When cubic Tl2SiCl6 (Fm-3m, cubic) is calculated with LDA, the average electron effective mass is 0.42 m_0.
When Ca3Nb2O8 (R-3m) is calculated with r2SCAN+rVV10, the average electron effective mass is 0.47 m_0.
When rhombohedral GeBi2S4 (R-3m, rhombohedral) is calculated with LDA, the average electron effective mass is 0.18 m_0.
When orthorhombic Mg2AsN3 (Cmc21, orthorhombic) is calculated with PBEsol, the average electron effective mass is 0.27 m_0.